Computed values

Calculations on a neutral sulfur vacancy defect in PbCdSSe (R3m) (28-atom host supercell, chemical potentials taken from the elemental phases) with SCAN (remark: doubtful: it includes the strain energy of another functional's geometry) yield a formation energy of 2.68 eV.

Calculations on a neutral K vacancy (6-fold site) in K5Te3 (I4/m) (32-atom cell, K-rich) with DFT (r2SCAN) (remark: doubtful: it includes the strain energy of another functional's geometry) yield a formation energy of 2.01 eV.

Calculations on a neutral rubidium vacancy defect in CsRbGa$_2$S$_4$ (C2) (32-atom host supercell, chemical potentials taken from the elemental phases) with DFT (PBE) yield a formation energy of 3.47 eV.

Calculations on a neutral selenium vacancy defect (site 2 of 3) in Mg$_4$Se$_3$Te (P3m1) (32-atom host supercell, chemical potentials taken from the elemental phases) with PET-OMAD-S (machine-learned potential) yield a formation energy of 3.88 eV.